With hybrid DFT (HSE06), we obtain for H_i in luzonite-type Ga0.75Al0.25As (ordered alloy, elemental reference states for all atomic chemical potentials) (remark: a lower state may be missing; not checked against measurements) a formation energy with Fermi level in mid gap of 1.46 eV, a most stable charge with Fermi level in mid gap of 1 e, a formation energy with Fermi level at valence band top (charge +1) of 0.62 eV and a formation energy with Fermi level at valence band top (charge -1) of 2.42 eV.

Calculations on polar o-HfO2 with 6.25% of the cations replaced by Sc and 1.56% of the O sites left vacant as compensation (ε = -3% (biaxial), (111) film, Hf30Sc2O63 SQS supercell, uniform P reversal, oxygen moving across the cation planes via a Pbcm structure) with DFT (PBEsol) (remark: the same calculation in r2SCAN+rVV10 missed its lab check; real films switch at far lower fields) yield an intrinsic coercive field from the path's steepest slope (forward) of 18.3 MV/cm and an intrinsic coercive field from the path's steepest slope (backward) of 19.3 MV/cm.

With RPBE//r²SCAN+rVV10, we obtain for the reaction RuO4 → RuO3* + O* (dissociative adsorption) on TiN(100) surface, no adsorbates or surface termination groups (lateral cell area of 1.16 nm²) (remark: r2SCAN+rVV10 missed its lab check on barriers; a higher saddle may lie on the way; other bonds change too; the saddle covers only a later part of the step; the saddle covers only part of the step) a reverse barrier of 1.15 eV.

Calculations on the band of the rock of CH3 bonded to C (mixed with the C-C stretch of CH2 bonded to C and Si; wag of CH2 bonded to C and Si; the lower in wavenumber of 2 such; one mode per cell) at the reacting site before the step O-H* + O-Si(nPr)Cl2* → (O)2Si(nPr)Cl* + HCl (earlier: Si(nPr)Cl3 binds at O-H and loses Cl as HCl) on amorphous SiO2 with 4.1 OH per nm² (1.5 nm² cell) with r²SCAN+rVV10 (remark: such values missed their lab check in r2SCAN+rVV10; one small patch, and a learned potential made the glass) yield a harmonic wavenumber of 1074 cm-1.